First-principles data

Formula, Case, Functional, Result
beta-silicon nitride, "oxygen–oxygen complex (O_i–O_N), q = 0, S = 1/2, 3-fold coordinated N site with a mean Si–N distance of 1.73 Å, approximate Cs symmetry", DD-PBE0 on HSE06 geometries, net spin on all the N atoms 0.36 electrons; net spin on all the O atoms 0.65 electrons; net spin on all the Si atoms -0.01 electrons
sinoite (disilicon dinitride oxide), "zinc-on-silicon substitution (ZnSi), -1 charge state, S = 1/2, symmetry close to C1", r2SCAN on HSE06 geometries, net spin on all the N atoms 0.90 electrons; net spin on all the O atoms 0.06 electrons; net spin on all the Si atoms 0.01 electrons; net spin on all the Zn atoms 0.04 electrons